Simulation summary

low-density a-InGaZnO4 (ρ = 5.53 g/cm³), O atom (neighbours Ga at 1.83 Å (which has 5 O), Zn at 1.90 Å (4 O), Zn at 1.91 Å (4 O)), sample 7, generated by quenching, no defect introduced
functional: HSE06 ΔSCF on r²SCAN geometries
remark: not checked against measurements; a learned potential made the glass
O 1s core-level binding energy shift relative to the O average in the defect-free film: -0.31 eV